| crystal | space group | case | experiment | method | result |
|---|---|---|---|---|---|
| Y2ScIr | Pnma | - | - | a learned potential, quasi-harmonic to first order, on a structure that the potential relaxed and DFT didn't | orientationally averaged coefficient of linear thermal expansion α at 300 K from a machine-learned interatomic potential 9.7 10⁻⁶/K; mean linear thermal expansion coefficient from 300 to 1000 K predicted by a machine-learning potential 10.0 10⁻⁶/K; average Grüneisen parameter at 300 K from a machine-learning potential 1.32; thermal pressure coefficient at 300 K from a machine-learning potential 2.11 MPa/K; αa(300 K) from a machine-learned interatomic potential 9.3 10⁻⁶/K; linear thermal expansion coefficient along the b axis at 300 K from a machine-learned potential 17.5 10⁻⁶/K |
| Be2Ga2O5 | P21 | - | - | r²SCAN | average volume per atom 10 Å³/atom |
| TiTaOs2 | Fm-3m | - | - | PET-OMAD, quasi-harmonic to first order (on a structure that the potential relaxed and DFT didn't) | orientationally averaged coefficient of linear thermal expansion α at 300 K from a machine-learned interatomic potential 6.8 10⁻⁶/K; mean linear thermal expansion coefficient from 300 to 1000 K predicted by a machine-learning potential 7.1 10⁻⁶/K; average Grüneisen parameter at 300 K from a machine-learning potential 2.03; αa(300 K) from a machine-learned interatomic potential 6.8 10⁻⁶/K; linear thermal expansion coefficient along the b axis at 300 K from a machine-learned potential 6.8 10⁻⁶/K; coefficient of linear thermal expansion parallel to c at 300 K (machine learning force field) 6.8 10⁻⁶/K |
| tetragonal barium dioxide | I4/mmm | - | density 5.43 g/cm³ (tetragonal) | r²SCAN | mass per unit volume 5.65 g/cm3; formation energy with respect to competing phases -208 meV atom⁻¹; atomization energy per atom 4.66 eV per atom |
| calcium hexafluoroplumbate(IV) (CaPbF6) | R-3 | - | - | HSE06 | calculated bandgap energy 6.0 eV |
| ZnP2S3 | P3 | - | - | r2SCAN+rVV10 with independent particles and HSE06's gap | high-frequency dielectric constant ε∞ in the independent-particle approximation 5.60; Abbe number 17.0; polarization anisotropy of the absorption onset 0.30 eV; theoretical maximum solar cell efficiency for a film 500 nm thick 0.5 %; abs. coeff. (589 nm) 0.00 per μm |
| beta-SrBr2 | Fm-3m | - | - | DD-r2SCANH with spin-orbit coupling | calculated bandgap energy 6.8 eV |
| Pd5Cu2In | P4/mmm | - | - | r²SCAN | mass per unit volume 11.00 g/cm3; formation energy with respect to competing phases 13 meV atom⁻¹; atomization energy per atom 4.14 eV per atom; density of states at the Fermi energy 0.47 per eV per atom |
| Sr2ZnSi3 | Imm2 | - | - | linear response in PBEsol | λ 0.47 |
| ScCrC2 | P63/mmc | compare: elements | - | RPBE | V0 (RPBE) 10.54 Å³/atom; ΔEf (RPBE) -0.298 eV per atom; RPBE max. site moment 0.00 μB |
| orthorhombic perovskite potassium calcium trifluoride | - | - | band gap 10.86 eV | vdW-DF3-opt2 | calculated minimum direct band gap 6.79 eV |
| CuInSi2As4 | P-42m | - | - | HSE06 | calculated minimum direct band gap 0.45 eV; mass per unit volume 4.95 g/cm3 |
| AgS2 | Pnnm | - | - | r²SCAN | lowest plasma energy Ep over electric-field directions 4.44 eV; integrated solar absorptance A_sol of an optically flat surface 46 %; visible light transmittance of a film 200 nm thick 7 % |
| Zr3Pt | Pm-3n | wavelength: 633, thickness: 10 | - | r2SCAN, from the optical spectrum | Drude plasma frequency 4.09 eV |
| Ca2Mg2Cd7 | Ibam | - | - | PBEsol | mass per unit volume 5.95 g/cm3; density of states at the Fermi energy 0.49 per eV per atom |
| Ag2MgSe2 | P-3m1 | - | - | r2SCAN, averaged at 300 K | mean hole effective mass mh* 0.56 m0 |
| TaNi2 | I4/mmm | - | - | r2SCAN+rVV10 | E_form -0.3 eV per atom |
| strontium diiodide (SrI2) | Pnnm | - | SrI2 (Pbca): formation enthalpy -136.1 kcal/mol, or -1.967 eV/atom (298 K) | r2SCAN+rVV10 | E_form -1.9 eV per atom |
| ScIr2Al | Fm-3m | - | - | phonons alone in PBEsol, at 300 K | electron MFP at 300 K 150.5 nm |
| BiSbS3 | P21/m | - | - | HSE06 | calculated minimum direct band gap 1.37 eV |
| KTeSe | I-42d | - | - | r²SCAN | average volume per atom 36 Å³/atom |
| NaLi2Bi | Fm-3m | - | - | r²SCAN | low-frequency dielectric constant 18 |
| Zn8Ga | P-31m | - | - | r²SCAN | E_form 0.0 eV per atom |
| SrMg2Cl6 | P-31m | - | - | r2SCAN+rVV10 | E_form -2.4 eV per atom |